Computed values

polar orthorhombic (Pca21) HfO2 with Y on 12.5% of the cation sites and W on 6.25% of the cation sites, stress-free, one quasi-random Hf26Y4W2O64 cell by r2SCAN+rVV10 -> Bader charge of Y (average) 2.25 e, Bader charge of Hf (average) 2.73 e, Bader charge of W (average) 3.12 e, Bader charge of O (average) -1.35 e
Y,Nb-codoped polar orthorhombic HfO₂ (Pca2₁) with 6.25% Y and 6.25% Nb on the cation sites, clamped to the polar phase's (001) plane at +2% biaxial strain, in its own lowest orientation, one quasi-random Hf28Y2Nb2O64 cell by r2SCAN+rVV10 -> Bader charge of Y (average) 2.25 e, Bader charge of Hf (average) 2.73 e, Bader charge of Nb (average) 2.88 e, Bader charge of O (average) -1.36 e